DFT results

Calculations on RuFrCl6 (space group R-3, rhombohedral) with HSE06 hybrid DFT (remark: not the ground state) yield a calculated band gap of 1.85 eV.
With DFT (PBEsol), we obtain for Cs3SO4F (space group P-43m, cubic) a calculated band gap of 4.60 eV.
With TASK, we obtain for Sr3BaC8 (space group C2, monoclinic) a calculated band gap of 3.40 eV.
With PBEsol+DMFT, we obtain for SnCo4Zr (space group F-43m, cubic) a calculated band gap of 0.00 eV.
Calculations on W2STeSe2 (space group Cm, monoclinic) with optB88-vdW yield a calculated band gap of 0.65 eV.
Calculations on CaF2-type iron disilicide (ε_biax = +3.6% in the (001) plane, all other strains zero) with GW (G0W0 from PBEsol) yield a calculated band gap of 0.00 eV. In the lab, unstrained FeSi2 (β, Cmce) shows a band gap of 0.86 eV (quasidirect).
With HSE06 hybrid DFT, we obtain for RuCoPbO6 (space group P312) (at 2 GPa) (remark: doubtful) a calculated band gap of 1.12 eV.
Calculations on Cu4CdS4Se (space group R3m, rhombohedral) with HSE06 hybrid DFT yield a calculated band gap of 0.00 eV.